Calculated properties

According to DFT-PBEsol, a BaTiO3–BaZrO3 perovskite superlattice with (001) orientation (3 and 1 cation planes in turn, stress-free, space group Pmc21, pseudocubic axes a ≤ b, single domain at 0 K and fixed strain) (remark: the same calculation in r2SCAN+rVV10 missed its lab check; the cell is polar, so this may be a frozen ferroelectric's response) has an out-of-plane dielectric constant between fields of ±1 MV/cm of 91.9, an out-of-plane ΔP at E = 1 MV/cm of 8.05 μC cm⁻² and a capacitive energy density with an electric field of 1 MV/cm across the layers of 3.84 J/cm³.